First-principles data

Pd3SnO8 in Pm (temperature: 300) was studied in r2SCAN, where its κL along the highest-κ direction at room temperature (r2SCAN, BTE) equals 104.62 W/mK, its Tr(κL)/3 of the isotopically pure material at room temperature (BTE, r2SCAN functional) equals 51.66 W/mK, its Γ_4ph/Γ_total of heat-carrying phonons at room temperature (r2SCAN, BTE) equals 4.3 %, its phonon mean free path at which the normalized cumulative κL reaches 0.5 (BTE with r2SCAN, T = 300 K) equals 99.0 nm, its a-axis lattice thermal conductivity at room temperature (r2SCAN, phonon BTE) equals 7.34 W/mK and its lattice thermal conductivity along the b axis at room temperature (BTE, r2SCAN) equals 104.62 W/mK. BeO in Pnma (temperature: 300, grain: 20) was studied in r2SCAN+rVV10, where its κL along the highest-κ direction at room temperature (r2SCAN, BTE) equals 184.88 W/mK, its Tr(κL)/3 of the isotopically pure material at room temperature (BTE, r2SCAN functional) equals 137.93 W/mK, its Γ_4ph/Γ_total of heat-carrying phonons at room temperature (r2SCAN, BTE) equals 5.1 %, its phonon mean free path at which the normalized cumulative κL reaches 0.5 (BTE with r2SCAN, T = 300 K) equals 129.7 nm, its a-axis lattice thermal conductivity at room temperature (r2SCAN, phonon BTE) equals 139.37 W/mK and its lattice thermal conductivity along the b axis at room temperature (BTE, r2SCAN) equals 184.88 W/mK. In the lab, BeO (bromellite, P63mc) shows a thermal conductivity of 370 W/(m K) (in the basal plane). CdZnTeS in Pca21 was studied in r2SCAN, where its κL along the highest-κ direction at room temperature (r2SCAN, BTE) equals 3.80 W/mK. Within r2SCAN, Li2HfTiRh2GeSi in R3m (temperature: 300) is found to have a κL along the highest-κ direction at room temperature (r2SCAN, BTE) of 11.49 W/mK, a Tr(κL)/3 of the isotopically pure material at room temperature (BTE, r2SCAN functional) of 10.91 W/mK, a Γ_4ph/Γ_total of heat-carrying phonons at room temperature (r2SCAN, BTE) of 3.2 %, a phonon mean free path at which the normalized cumulative κL reaches 0.5 (BTE with r2SCAN, T = 300 K) of 51.1 nm, an a-axis lattice thermal conductivity at room temperature (r2SCAN, phonon BTE) of 11.49 W/mK and a lattice thermal conductivity along the b axis at room temperature (BTE, r2SCAN) of 11.49 W/mK. Within r2SCAN, CaGa2Si2As2 in R-3m (temperature: 300) is found to have a κL along the highest-κ direction at room temperature (r2SCAN, BTE) of 16.01 W/mK, a Tr(κL)/3 of the isotopically pure material at room temperature (BTE, r2SCAN functional) of 14.21 W/mK, a Γ_4ph/Γ_total of heat-carrying phonons at room temperature (r2SCAN, BTE) of 8.2 %, a phonon mean free path at which the normalized cumulative κL reaches 0.5 (BTE with r2SCAN, T = 300 K) of 39.2 nm, an a-axis lattice thermal conductivity at room temperature (r2SCAN, phonon BTE) of 16.01 W/mK and a lattice thermal conductivity along the b axis at room temperature (BTE, r2SCAN) of 16.01 W/mK. Zn2GaO2N in P63mc (temperature: 300) was studied in r2SCAN, where its κL along the highest-κ direction at room temperature (r2SCAN, BTE) equals 52.23 W/mK, its Tr(κL)/3 of the isotopically pure material at room temperature (BTE, r2SCAN functional) equals 51.09 W/mK, its Γ_4ph/Γ_total of heat-carrying phonons at room temperature (r2SCAN, BTE) equals 8.7 %, its phonon mean free path at which the normalized cumulative κL reaches 0.5 (BTE with r2SCAN, T = 300 K) equals 193.2 nm, its a-axis lattice thermal conductivity at room temperature (r2SCAN, phonon BTE) equals 52.23 W/mK and its lattice thermal conductivity along the b axis at room temperature (BTE, r2SCAN) equals 52.23 W/mK. Ga2Al4O9 in P-3c1 (temperature: 300) was studied in r2SCAN, where its κL along the highest-κ direction at room temperature (r2SCAN, BTE) equals 17.78 W/mK, its Tr(κL)/3 of the isotopically pure material at room temperature (BTE, r2SCAN functional) equals 15.82 W/mK, its Γ_4ph/Γ_total of heat-carrying phonons at room temperature (r2SCAN, BTE) equals 3.0 %, its phonon mean free path at which the normalized cumulative κL reaches 0.5 (BTE with r2SCAN, T = 300 K) equals 82.5 nm, its a-axis lattice thermal conductivity at room temperature (r2SCAN, phonon BTE) equals 14.58 W/mK and its lattice thermal conductivity along the b axis at room temperature (BTE, r2SCAN) equals 14.58 W/mK. Within r2SCAN, reidite (ZrSiO4) (temperature: 300) is found to have a κL along the highest-κ direction at room temperature (r2SCAN, BTE) of 18.45 W/mK, a Tr(κL)/3 of the isotopically pure material at room temperature (BTE, r2SCAN functional) of 16.73 W/mK, a Γ_4ph/Γ_total of heat-carrying phonons at room temperature (r2SCAN, BTE) of 2.0 %, a phonon mean free path at which the normalized cumulative κL reaches 0.5 (BTE with r2SCAN, T = 300 K) of 54.5 nm, an a-axis lattice thermal conductivity at room temperature (r2SCAN, phonon BTE) of 18.45 W/mK and a lattice thermal conductivity along the b axis at room temperature (BTE, r2SCAN) of 18.45 W/mK. In the lab, ZrSiO4 (zircon, I41/amd) shows a thermal conductivity of 0.0401 W/(cm K) (single crystal, in the basal plane, 318.7 K, natural crystal with some impurity). Within r2SCAN, MgPtO3 in R-3 (temperature: 300) is found to have a κL along the highest-κ direction at room temperature (r2SCAN, BTE) of 24.80 W/mK, a Tr(κL)/3 of the isotopically pure material at room temperature (BTE, r2SCAN functional) of 21.33 W/mK, a Γ_4ph/Γ_total of heat-carrying phonons at room temperature (r2SCAN, BTE) of 4.3 %, a phonon mean free path at which the normalized cumulative κL reaches 0.5 (BTE with r2SCAN, T = 300 K) of 74.3 nm, an a-axis lattice thermal conductivity at room temperature (r2SCAN, phonon BTE) of 24.80 W/mK and a lattice thermal conductivity along the b axis at room temperature (BTE, r2SCAN) of 24.80 W/mK. Within r2SCAN, Li6Hf2Zr5TiNi8In6Pb2 in R3m is found to have a κL along the highest-κ direction at room temperature (r2SCAN, BTE) of 6.33 W/mK. InGa2N3 in Cc was studied in r2SCAN+rVV10, where its κL along the highest-κ direction at room temperature (r2SCAN, BTE) equals 73.02 W/mK. Within r2SCAN, MgNb4O10 in P1 is found to have a κL along the highest-κ direction at room temperature (r2SCAN, BTE) of 7.38 W/mK. wurtzite ZnO in P63mc (temperature: 300) was studied in r2SCAN, where its κL along the highest-κ direction at room temperature (r2SCAN, BTE) equals 53.01 W/mK, its Tr(κL)/3 of the isotopically pure material at room temperature (BTE, r2SCAN functional) equals 53.08 W/mK, its Γ_4ph/Γ_total of heat-carrying phonons at room temperature (r2SCAN, BTE) equals 14.6 %, its phonon mean free path at which the normalized cumulative κL reaches 0.5 (BTE with r2SCAN, T = 300 K) equals 120.6 nm, its a-axis lattice thermal conductivity at room temperature (r2SCAN, phonon BTE) equals 45.41 W/mK and its lattice thermal conductivity along the b axis at room temperature (BTE, r2SCAN) equals 45.41 W/mK. When it is measured, the thermal conductivity is 60 W/(m K) (wurtzite, in the basal plane). Within r2SCAN, AgAlGe2As4 in I-4 (temperature: 300, grain: 50) is found to have a κL along the highest-κ direction at room temperature (r2SCAN, BTE) of 10.19 W/mK, a Tr(κL)/3 of the isotopically pure material at room temperature (BTE, r2SCAN functional) of 9.68 W/mK, a Γ_4ph/Γ_total of heat-carrying phonons at room temperature (r2SCAN, BTE) of 12.5 %, a phonon mean free path at which the normalized cumulative κL reaches 0.5 (BTE with r2SCAN, T = 300 K) of 243.2 nm, an a-axis lattice thermal conductivity at room temperature (r2SCAN, phonon BTE) of 10.19 W/mK and a lattice thermal conductivity along the b axis at room temperature (BTE, r2SCAN) of 10.19 W/mK. Within r2SCAN, Ba2GeP4 in I-42d (temperature: 300) is found to have a κL along the highest-κ direction at room temperature (r2SCAN, BTE) of 1.92 W/mK, a Tr(κL)/3 of the isotopically pure material at room temperature (BTE, r2SCAN functional) of 1.77 W/mK, a Γ_4ph/Γ_total of heat-carrying phonons at room temperature (r2SCAN, BTE) of 6.3 %, a phonon mean free path at which the normalized cumulative κL reaches 0.5 (BTE with r2SCAN, T = 300 K) of 24.4 nm, an a-axis lattice thermal conductivity at room temperature (r2SCAN, phonon BTE) of 1.92 W/mK and a lattice thermal conductivity along the b axis at room temperature (BTE, r2SCAN) of 1.92 W/mK. CaMg2P2 in P-3m1 (temperature: 300) was studied in r2SCAN, where its κL along the highest-κ direction at room temperature (r2SCAN, BTE) equals 8.76 W/mK, its Tr(κL)/3 of the isotopically pure material at room temperature (BTE, r2SCAN functional) equals 8.65 W/mK, its Γ_4ph/Γ_total of heat-carrying phonons at room temperature (r2SCAN, BTE) equals 5.7 %, its phonon mean free path at which the normalized cumulative κL reaches 0.5 (BTE with r2SCAN, T = 300 K) equals 29.7 nm, its a-axis lattice thermal conductivity at room temperature (r2SCAN, phonon BTE) equals 8.76 W/mK and its lattice thermal conductivity along the b axis at room temperature (BTE, r2SCAN) equals 8.76 W/mK. Within r2SCAN, Ag2PdO3 in Cm (temperature: 300) is found to have a κL along the highest-κ direction at room temperature (r2SCAN, BTE) of 3.89 W/mK, a Tr(κL)/3 of the isotopically pure material at room temperature (BTE, r2SCAN functional) of 3.17 W/mK, a Γ_4ph/Γ_total of heat-carrying phonons at room temperature (r2SCAN, BTE) of 14.8 %, a phonon mean free path at which the normalized cumulative κL reaches 0.5 (BTE with r2SCAN, T = 300 K) of 8.5 nm, an a-axis lattice thermal conductivity at room temperature (r2SCAN, phonon BTE) of 2.87 W/mK and a lattice thermal conductivity along the b axis at room temperature (BTE, r2SCAN) of 2.60 W/mK. CuAu-ordered GaAlN2 in P-4m2 (temperature: 300) was studied in r2SCAN, where its κL along the highest-κ direction at room temperature (r2SCAN, BTE) equals 158.58 W/mK, its Tr(κL)/3 of the isotopically pure material at room temperature (BTE, r2SCAN functional) equals 154.87 W/mK, its Γ_4ph/Γ_total of heat-carrying phonons at room temperature (r2SCAN, BTE) equals 2.0 %, its phonon mean free path at which the normalized cumulative κL reaches 0.5 (BTE with r2SCAN, T = 300 K) equals 326.1 nm, its a-axis lattice thermal conductivity at room temperature (r2SCAN, phonon BTE) equals 158.58 W/mK and its lattice thermal conductivity along the b axis at room temperature (BTE, r2SCAN) equals 158.58 W/mK. Ba6V4SeS15 in R3c (temperature: 300) was studied in r2SCAN, where its κL along the highest-κ direction at room temperature (r2SCAN, BTE) equals 0.30 W/mK, its Tr(κL)/3 of the isotopically pure material at room temperature (BTE, r2SCAN functional) equals 0.29 W/mK, its Γ_4ph/Γ_total of heat-carrying phonons at room temperature (r2SCAN, BTE) equals 19.0 %, its phonon mean free path at which the normalized cumulative κL reaches 0.5 (BTE with r2SCAN, T = 300 K) equals 1.2 nm, its a-axis lattice thermal conductivity at room temperature (r2SCAN, phonon BTE) equals 0.29 W/mK and its lattice thermal conductivity along the b axis at room temperature (BTE, r2SCAN) equals 0.29 W/mK. Zn2SiS2 in Imm2 (temperature: 300, grain: 20) was studied in r2SCAN, where its κL along the highest-κ direction at room temperature (r2SCAN, BTE) equals 14.01 W/mK, its Tr(κL)/3 of the isotopically pure material at room temperature (BTE, r2SCAN functional) equals 13.03 W/mK, its Γ_4ph/Γ_total of heat-carrying phonons at room temperature (r2SCAN, BTE) equals 9.3 %, its phonon mean free path at which the normalized cumulative κL reaches 0.5 (BTE with r2SCAN, T = 300 K) equals 239.6 nm, its a-axis lattice thermal conductivity at room temperature (r2SCAN, phonon BTE) equals 14.01 W/mK and its lattice thermal conductivity along the b axis at room temperature (BTE, r2SCAN) equals 11.32 W/mK. ScNb3O6 in P6322 (temperature: 300) was studied in r2SCAN, where its κL along the highest-κ direction at room temperature (r2SCAN, BTE) equals 33.40 W/mK, its Tr(κL)/3 of the isotopically pure material at room temperature (BTE, r2SCAN functional) equals 26.18 W/mK, its Γ_4ph/Γ_total of heat-carrying phonons at room temperature (r2SCAN, BTE) equals 2.0 %, its phonon mean free path at which the normalized cumulative κL reaches 0.5 (BTE with r2SCAN, T = 300 K) equals 67.7 nm, its a-axis lattice thermal conductivity at room temperature (r2SCAN, phonon BTE) equals 33.40 W/mK and its lattice thermal conductivity along the b axis at room temperature (BTE, r2SCAN) equals 33.40 W/mK. Within r2SCAN, LiBC in P63/mmc (temperature: 300) is found to have a κL along the highest-κ direction at room temperature (r2SCAN, BTE) of 129.75 W/mK, a Tr(κL)/3 of the isotopically pure material at room temperature (BTE, r2SCAN functional) of 108.48 W/mK, a Γ_4ph/Γ_total of heat-carrying phonons at room temperature (r2SCAN, BTE) of 10.7 %, a phonon mean free path at which the normalized cumulative κL reaches 0.5 (BTE with r2SCAN, T = 300 K) of 42.3 nm, an a-axis lattice thermal conductivity at room temperature (r2SCAN, phonon BTE) of 129.75 W/mK and a lattice thermal conductivity along the b axis at room temperature (BTE, r2SCAN) of 129.75 W/mK. Within r2SCAN+rVV10, ZnGaSnAs3 in P21 is found to have a κL along the highest-κ direction at room temperature (r2SCAN, BTE) of 17.00 W/mK. HgZnSe2 in I-42d was studied in r2SCAN, where its κL along the highest-κ direction at room temperature (r2SCAN, BTE) equals 1.15 W/mK.